Simulation summary

formula, space group, case, theory, remark, result
C₈H₁₀Se₄, "P2₁, No. 4", -, r2SCAN-L, -, conduction-band effective mass 3.87 m_0
Ca2SbI, P3m1, -, PBEsol, doubtful, directionally averaged hole effective mass (harmonic mean) 0.811 m_0
Ta₃In₂ intermetallic, "R-3m, No. 166", at p = 2 GPa, LAK, -, electronic DOS in a window of about ±0.2 eV centered on the Fermi energy 0.533 states/eV per atom
lead tin selenide PbSn₂Se₃, "Immm, No. 71", +1.5% equibiaxial strain in (001), r²SCAN, -, V/N 29 Å³/atom